Computed values

The reaction O-H* + SiMe3(OMe) → O-SiMe3* + MeOH (SiMe3(OMe) = methoxytrimethylsilane) on methylated a-SiO2 representing SiOCH, with surface densities of 2.8 nm⁻² for Si-CH3 and 1.4 nm⁻² for OH (lateral cell area 1.45 nm², under 10 Pa of gas) was studied in transition-state theory on ωB97M-V//r2SCAN+rVV10 (remark: r2SCAN+rVV10 missed its lab check on sticking probabilities; one patch of a glass that a learned potential made; the slab may have a lower form), where its Arrhenius activation energy referenced to the adsorbed state at 250 °C equals 1.41 eV, its log10 of the surface reaction rate constant relative to the adsorbed state, k in s⁻¹, T = 250 °C equals -1.9, its log10 kr (reverse reaction, kr in s⁻¹) at 250 °C equals -2.8 and its log10 of the reaction probability per impingement at T = 250 °C equals -12.3. The reaction [C6H13S]* + HfCl4 → Cl* + [C6H13S]HfCl3 at a full inhibitor layer of hexanethiol (bound by HexSH → C6H13S* + ½ H2; 5.7 per nm²) on clean Ru(0001) (lateral cell area 1.57 nm², under 10 Pa of gas) was studied in transition-state theory on rev-vdW-DF2//r2SCAN+rVV10 (remark: not checked against measurements; from a constrained structure, not a true saddle; the top may be a constrained point on the way into the layer; with estimated vibrations), where its Arrhenius activation energy referenced to the adsorbed state at 250 °C equals 3.02 eV, its log10 of the surface reaction rate constant relative to the adsorbed state, k in s⁻¹, T = 250 °C equals -17.0 and its log10 of the reaction probability per impingement at T = 250 °C equals -32.1. The reaction O-H* + HfCl4 → O-HfCl3* + HCl at a full inhibitor layer of trimethoxy(phenyl)silane (bound by SiPh(OMe)3 + H* → SiC8H11O2* + CH4O; 2.5 per nm²) on amorphous HfO2 surface bearing 6.7 OH groups per nm² (lateral cell area 1.19 nm², under 10 Pa of gas) was studied in transition-state theory on ωB97M-V//r2SCAN+rVV10 (remark: not checked against measurements; an unconfirmed saddle; one patch of a glass that a learned potential made; other bonds change too; with estimated vibrations), where its Arrhenius activation energy referenced to the adsorbed state at 250 °C equals 1.41 eV, its log10 of the surface reaction rate constant relative to the adsorbed state, k in s⁻¹, T = 250 °C equals -0.4, its log10 kr (reverse reaction, kr in s⁻¹) at 250 °C equals 8.4 and its log10 of the reaction probability per impingement at T = 250 °C equals -8.2. Within transition-state theory on optB88-vdW//r2SCAN+rVV10, the reaction AlMe3 → AlMe2* + Me* (AlMe3 = trimethylaluminium) at a full inhibitor layer of butanethiol (bound by BuSH → C4H9* + S* + ½ H2; 2.7 per nm²) on clean W(110) (lateral cell area 1.48 nm², under 10 Pa of gas) (remark: not checked against measurements; from a constrained structure, not a true saddle; the inhibitors move aside, over an unknown barrier; the top may be a constrained point on the way into the layer; with estimated vibrations) is found to have an Arrhenius activation energy referenced to the adsorbed state at 250 °C of 0.98 eV, a log10 of the surface reaction rate constant relative to the adsorbed state, k in s⁻¹, T = 250 °C of 6.0, a log10 kr (reverse reaction, kr in s⁻¹) at 250 °C of 6.9 and a log10 of forward reaction events per site per second at 250 °C, disregarding the reverse reaction of 1.1. Within transition-state theory on r2SCAN+rVV10, the reaction O-H* + Mo(MeCp)(CO)2(NO) → O-Mo(CO)2(NO)* + MeCpH (Mo(MeCp)(CO)2(NO) = dicarbonyl(methylcyclopentadienyl)(nitrosyl)molybdenum) on TiN(111) capped by 1 ML O in the next-layer N positions, with one in three O bearing H (lateral cell area 0.93 nm², under 10 Pa of gas) (remark: this method missed its lab check on sticking probabilities; the path was followed in a higher electronic state) is found to have an Arrhenius activation energy referenced to the adsorbed state at 250 °C of 1.42 eV, a lg(A/s⁻¹) for the forward reaction of the adsorbed reactant, T = 250 °C of 12.3, a log10 of the surface reaction rate constant relative to the adsorbed state, k in s⁻¹, T = 250 °C of -1.4, a log10 kr (reverse reaction, kr in s⁻¹) at 250 °C of 5.6 and a log10 of the reaction probability per impingement at T = 250 °C of -11.7. The reaction N-H* + Ti(NMe2)4 → N-Ti(NMe2)3* + HNMe2 (Ti(NMe2)4 = tetrakis(dimethylamido)titanium) on amorphous Si3N4 surface with 4.3 NH2 nm⁻² and 4.3 NH nm⁻² (lateral cell area 1.16 nm², under 10 Pa of gas) was studied in transition-state theory on r2SCAN+rVV10 (remark: this method missed its lab check on sticking probabilities; its edge-sharing tetrahedra may be unusually reactive; one patch of a glass that a learned potential made; the slab has a lower form), where its Arrhenius activation energy referenced to the adsorbed state at 250 °C equals 0.42 eV, its lg(A/s⁻¹) for the forward reaction of the adsorbed reactant, T = 250 °C equals 10.4, its log10 of the surface reaction rate constant relative to the adsorbed state, k in s⁻¹, T = 250 °C equals 6.3, its log10 kr (reverse reaction, kr in s⁻¹) at 250 °C equals 10.2 and its log10 of the reaction probability per impingement at T = 250 °C equals -4.2. The reaction [C2F3O2]* + Mo(CO)6 → [C2F3O2]Mo(CO)5* + CO at a full inhibitor layer of CF3COOH (bound by CF3COOH + OH* → C2O2F3* + H2O; 3.6 per nm²), less one molecule per cell, on amorphous Al2O3 with 7.2 OH per nm² (1.11 nm² cell, gas at 10 Pa) was studied in transition-state theory on HSE06-D3(BJ)//r2SCAN+rVV10 (remark: not checked against measurements; one patch of a glass that a learned potential made; the slab has a lower form; with estimated vibrations), where its Arrhenius activation energy referenced to the adsorbed state at 250 °C equals 1.55 eV, its log10 of the surface reaction rate constant relative to the adsorbed state, k in s⁻¹, T = 250 °C equals -2.0, its log10 kr (reverse reaction, kr in s⁻¹) at 250 °C equals 11.1 and its log10 of the reaction probability per impingement at T = 250 °C equals -10.0. The reaction HfCl4 → HfCl3* + Cl* at a full inhibitor layer of bis(dimethylamino)dimethylsilane (bound by SiMe2(NMe2)2 → SiC4H12N* + C2H6N*; 1.3 per nm²) on clean C54-TiSi2(001) surface (lateral cell area 1.57 nm², under 10 Pa of gas) was studied in transition-state theory on r2SCAN+rVV10 (remark: not checked against measurements; from a constrained structure, not a true saddle; other bonds change too; the rate leaves out the wait in a deeper state, so may be far too fast; the slab has a lower form; the top may be a constrained point on the way into the layer; with estimated vibrations), where its Arrhenius activation energy referenced to the adsorbed state at 250 °C equals 0.12 eV, its lg(A/s⁻¹) for the forward reaction of the adsorbed reactant, T = 250 °C equals 13.5, its log10 of the surface reaction rate constant relative to the adsorbed state, k in s⁻¹, T = 250 °C equals 12.4, its log10 kr (reverse reaction, kr in s⁻¹) at 250 °C equals -13.1 and its log10 of the reaction probability per impingement at T = 250 °C equals -1.9.